Calculations on Mo2Ru4CuAl [R-3m] with DFT-PBEsol yield a density of states within about 0.2 eV of the Fermi level of 0.293 states/eV per atom, a shear modulus (Hill average) of 95.04 GPa, a Young's modulus (Hill average) of 255.7 GPa, an elastic constant C11 of 423.1 GPa, an elastic constant C12 of 221.1 GPa and an elastic constant C13 of 186.2 GPa.
Calculations on a (101)-oriented surface of La<sub>2</sub>Cu<sub>2</sub>Ga [P4/mbm] (3.5 Å thick) with optB86b-vdW yield a density of states within about 0.2 eV of the Fermi level of 0.934 states/eV per atom.
With DFT-PBEsol, we obtain for Ba<sub>2</sub>LaAg<sub>6</sub> [P6/mmm] a density of states within about 0.2 eV of the Fermi level of 0.608 states/eV per atom, a shear modulus (Hill average) of 16.80 GPa, a Young's modulus (Hill average) of 44.85 GPa, an elastic constant C11 of 86.52 GPa, an elastic constant C12 of 55.20 GPa and an elastic constant C13 of 31.45 GPa.
Calculations on a (11-20)-oriented surface of Zr<sub>3</sub>NbC<sub>2</sub>N<sub>2</sub> [R-3m] (4.8 Å thick) with HSE12 yield a density of states within about 0.2 eV of the Fermi level of 0.217 states/eV per atom.
Calculations on the (110) surface of CsCl-type NpAs [Pm-3m] (14.6 Å film) with DFT-PBEsol yield a density of states within about 0.2 eV of the Fermi level of 2.529 states/eV per atom, a spin polarisation near the Fermi level of 91.65 % and a largest spin moment on one atom of 3.877 μB.
Calculations on a (001)-oriented surface of SrMg<sub>2</sub>Ag [Cmcm] (16.9 Å thick) with DFT-HSE06 yield a density of states within about 0.2 eV of the Fermi level of 0.416 states/eV per atom.
Calculations on a (110) film of RuPtNi2Al2 (about 8 Å thick, with Ge for the outermost Al) with DFT-HSE06 yield a density of states within about 0.2 eV of the Fermi level of 0.608 states/eV per atom.
Calculations on Sc2ZrO [P63/mmc] with HISS yield a density of states within about 0.2 eV of the Fermi level of 0.657 states/eV per atom.
Calculations on the (001) surface of ZrIrGa2 [Cmcm] (12.8 Å film) with HSE12s (remark: doubtful) yield a density of states within about 0.2 eV of the Fermi level of 0.213 states/eV per atom.
With DFT-HSE06, we obtain for LaFe2Si [R3m] a density of states within about 0.2 eV of the Fermi level of 0.581 states/eV per atom, a spin polarisation near the Fermi level of -34.91 % and a largest spin moment on one atom of 2.704 μB.
With HISS+SOC, we obtain for a (010)-oriented surface of Rh<sub>2</sub>B [Pnma] (3.8 Å thick) a density of states within about 0.2 eV of the Fermi level of 0.597 states/eV per atom.
With MS-B86bl, we obtain for a (001)-oriented surface of Sc<sub>3</sub>Se<sub>2</sub>S [Immm] (22.8 Å thick) a density of states within about 0.2 eV of the Fermi level of 0.479 states/eV per atom.
With DFT-PBEsol, we obtain for GdCu [Pm-3m] a density of states within about 0.2 eV of the Fermi level of 0.856 states/eV per atom, a mean Fermi velocity of 4.400 10⁵ m/s, a spin polarisation near the Fermi level of 2.40 % and a largest spin moment on one atom of 7.025 μB.
Calculations on a (010) film of Ca<sub>3</sub>YZr<sub>2</sub>N<sub>6</sub> (film thickness ca. 10 Å, Miller–Bravais indices {11-20} in the underlying hexagonal lattice) with DFT-PBEsol yield a density of states within about 0.2 eV of the Fermi level of 0.641 states/eV per atom.
Calculations on a (100)-oriented surface of Ag<sub>5</sub>Cu<sub>4</sub> [Fmm2] (7.8 Å thick) with DFT-HSE06 (remark: doubtful) yield a density of states within about 0.2 eV of the Fermi level of 0.272 states/eV per atom.
Calculations on TiMoN [I4<sub>1</sub>md] with r²SCAN+rVV10 yield a density of states within about 0.2 eV of the Fermi level of 0.691 states/eV per atom.